DFT results

crystal & symmetry & method & formation enthalpy [eV per atom] \\
\hline
Cs4Cd6S9 & P1 & r2SCAN & -1.0 \\